formula; space group; case; method; remark; gallium-69 hyperfine parameter along the principal axis of weakest coupling [MHz]; intermediate-magnitude principal value of the ⁶⁹Ga hyperfine tensor [MHz]; gallium-69 hyperfine parameter along the principal axis of strongest coupling [MHz]
hexagonal GaN; -; Li_Ga–P_N complex, charge -1, spin 1/2, about C3v symmetry, nucleus: Ga with 3 N at 1.93 to 1.95 Å and 1 P at 2.24 Å, 2.24 Å from the atom with the most spin, mean of 3 alike; HSE06; the isotropic part lacks core polarization; -11.3; -26.6; -27.0
β-Ga2O3; -; Fe_Ga–Zn_Ga complex, charge -1, spin 5/2, on the Ga site with 4 O at a mean 1.84 Å and the Ga site with 6 O at a mean 2.00 Å, about C1 symmetry, nucleus: Ga with 6 O at 1.89 to 2.09 Å, 3.02 Å from the atom with the most spin; HSE06; the isotropic part lacks core polarization; 6.44; 6.92; 9.25
monoclinic InGaZnO4; P2/m, No. 10; Mg_Zn–W_In complex, Ga and Zn ordered in rows, charge +1, spin 1, on the In site with 6 O at a mean 2.19 Å, about C1 symmetry, nucleus: Ga with 5 O at 1.86 to 2.16 Å, 3.6 Å from the atom with the most spin; HSE06; "sensitive to the k-mesh; rough, as it's sensitive to the k-mesh; the isotropic part lacks core polarization"; 14.3; 14.3; 16.5
alpha-quartz SiO2; P3221; Ga on Si's site next to Sn on Si's site, charge 0, spin 1/2, about C1 symmetry, nucleus: Ga with 4 O at 1.75 to 1.98 Å, part of the defect, 1.98 Å from the atom with the most spin; HSE06; the isotropic part lacks core polarization; -45.6; -47.4; -50.6
ordered Hf0.5Zr0.5O2; Pc, No. 7; Ga_Hf–H_i complex, polar orthorhombic phase, Hf and Zr in alternate (001) planes, charge +1, spin 1/2, about C1 symmetry, nucleus: Ga with 5 O at 1.92 to 2.01 Å and 1 H at 2.15 Å, part of the defect, 2.5 Å from the atom with the most spin; HSE06; "a lower, rearranged state exists; the isotropic part lacks core polarization"; -29.1; -31.8; -32.1
zinc-blende GaAs; -; S_As–H_i complex, charge +1, spin 1/2, about C3v symmetry, nucleus: Ga with 4 As at 2.44 to 2.45 Å, 6.78 Å from the atom with the most spin, mean of 3 alike; HSE06; "this charge is never the stable one; the isotropic part lacks core polarization"; 37.3; 38.4; 49.3
m-ZrO2; -; Ga_Zr defect, charge +1, spin 1, about C1 symmetry, nucleus: Ga with 5 O at 1.89 to 2.13 Å, part of the defect, 2.13 Å from the atom with the most spin; HSE06; "a lower, rearranged state exists; the isotropic part lacks core polarization"; -46.7; -47.9; -48.8